DFT results

Ar + Ti system (two neutral atoms in free space), lowest state found, V(r)/(Z_1Z_2e²/4πε_0r)
functional: scalar-relativistic r2SCAN
remark: not checked against measurements
screening function (0.5 Å apart): 0.0755
screening function (0.6 Å apart): 0.0545
screening function (0.7 Å apart): 0.0396

diamond cubic Si in Fd-3m, Cl on Si's site, charge +2, spin 1/2, about C2v symmetry, nucleus: Si with 4 Si at 2.35 to 2.37 Å, 3.54 Å from the atom with the most spin, mean of 4 alike
functional: DD-PBE0 on HSE06 geometries
remark: the isotropic part lacks core polarization
isotropic ²⁹Si hyperfine coupling a: -12.5 MHz
axial ²⁹Si hyperfine coupling b (A∥ = a + 2b): -0.79 MHz